Calculated properties

Compound	Space group	System	Functional	Remark	Result
trigonal PbMgSeTe	#156	-	PBE	-	enthalpy of formation -0.65 eV atom⁻¹
orthorhombic Al₂SiO₅	#63	-	PBEsol	-	total-energy difference E − E_P1̄ 78.04 meV atom⁻¹
CuSn3	Pm-3m	-	r2SCAN	doubtful: it includes the strain energy of another functional's geometry	enthalpy of formation 0.39 eV atom⁻¹
tetragonal TaSbV₂O₁₀	#75	+1.6% biaxial strain in the (001) plane	PET-OMat-S+D3(BJ) (machine-learned potential)	-	atomic volume 13.4 Å³ per atom